Simulation summary

r²SCAN+rVV10 with HSE06 band edges run on tetragonal Bi2O2Te(112)/orthorhombic Ba2PdF6(111) heterostructure finished: valence offset (film less substrate) = 2.71 eV
r²SCAN+rVV10 with dielectric-dependent hybrid r²SCAN band edges run on cubic Ge(110)/tetragonal AlInP2(100) [zincblende (110)] heterostructure (remark: not checked against measurements) finished: valence offset (film less substrate) = 1.40 eV, conduction offset (film less substrate) = -0.36 eV